When hcp Cd in P6$_3$/mmc ((0001) biaxial strain, ε$_∥$ = +2%, ε$_⊥$ = 0) is calculated with AM05 (remark: doubtful), the Fermi-surface average of v$_F$ is 11.91 10⁵ m/s.

When Li$_2$TaNbO$_6$ in R-3 (+1% [11-20] uniaxial strain, lateral dimensions fixed) is calculated with DFT (PBEsol) (remark: doubtful), the m$_h$* (harmonic average over directions) is 1.702 m_e.

When a sheet of WMoTe4 is calculated with DFT (PBEsol), the formation energy is -0.2 eV atom⁻¹.

When MgAg$_2$CrF$_7$ in Imma is calculated with r2SCAN meta-GGA, the calculated lowest unoccupied minus highest occupied band energy on the Brillouin-zone sampling grid (can exceed the band gap, 0 if smaller than 0.1 eV) is 2.10 eV.

When Ge$_2$SiN$_4$ in Imma (sheared by +5.4% between the [001] and [100] axes) is calculated with MACE-MPA-0 (machine-learned potential), the E$_{strain}$ is 19.71 meV atom⁻¹ and the tangential stress is 12.27 GPa.

We ran r2SCAN meta-GGA on a two-dimensional (2D) nanosheet of HfSe$_2$ and found that its calculated lowest direct band-gap energy E$_{dir}$ is 1.767 eV.

We ran DFT (PBE) on CaPdOS in Pmmm and found that its formation energy is -1.1 eV atom⁻¹.

When RhCuAl$_4$ in Cmmm (under 10 GPa) is calculated with r2SCAN meta-GGA, the density of states within about 0.2 eV of the Fermi energy is 0.351 states/eV per atom.

We ran PET-OMAD-S (machine-learned potential) on PdCoSi4 in P4/mmm (+1.5% biaxial strain in the (001) plane) (remark: without LO-TO splitting) and found that its highest optical phonon frequency at Γ is 389 cm-1.

We ran r2SCAN meta-GGA on Ba$_2$PbSnO$_6$ in Fm-3m (under 6 GPa) and found that its volume is 14 Å3/atom.

When Pb$_2$ZrTiO$_6$ in Amm2 is calculated with DFT (PBE), the volume is 14 Å3/atom.

We ran PET-OMat-S (machine-learned potential) on ordered In$_{0.5}$Ga$_{0.5}$N in R3m and found that its volume is 14 Å3/atom.